Computed values

HSE06 run on silicon (Si), substitutional chromium, charge 0, spin 1, about Td symmetry, nucleus: Cr with 4 Si at 2.44 to 2.45 Å, part of the defect and with the most spin (remark: transition-metal guests' couplings missed their lab check; may be spin-contaminated; the orbital term is left out, and may be large) finished: ⁵³Cr isotropic HFCC a_iso = 10.2 MHz, anisotropic hyperfine constant b of ⁵³Cr (A∥ = a + 2b) = 0.00 MHz
PBEsol on HSE06 geometries run on 4H-SiC (space group P63mc), Cr on Si's site, 4H polytype, charge -2, spin 2, on the quasi-cubic site of Si, about C3v symmetry, nucleus: Cr with 4 C at 2.05 to 2.07 Å, part of the defect and with the most spin (remark: transition-metal guests' couplings missed their lab check; the orbital term is left out, and may be large) finished: ⁵³Cr isotropic HFCC a_iso = 12.8 MHz, anisotropic hyperfine constant b of ⁵³Cr (A∥ = a + 2b) = 3.81 MHz
HSE06 run on baddeleyite-type hafnia, chromium-for-hafnium substitution, charge 0, spin 1, about C1 symmetry, nucleus: Cr with 6 O at 1.80 to 2.28 Å, part of the defect and with the most spin (remark: transition-metal guests' couplings missed their lab check; the orbital term is left out, and may be large) finished: ⁵³Cr isotropic HFCC a_iso = 29.5 MHz, anisotropic hyperfine constant b of ⁵³Cr (A∥ = a + 2b) = -12.6 MHz
PBEsol on HSE06 geometries run on bixbyite indium(III) oxide (space group Ia3̄), chromium-for-indium substitution, charge 0, spin 3/2, on the In site with 6 O at a mean 2.18 Å, about S6 symmetry, nucleus: Cr with 6 O at 2.05 Å, part of the defect and with the most spin (remark: transition-metal guests' couplings missed their lab check; the orbital term is left out, and may be large) finished: ⁵³Cr isotropic HFCC a_iso = 22.6 MHz, anisotropic hyperfine constant b of ⁵³Cr (A∥ = a + 2b) = -0.60 MHz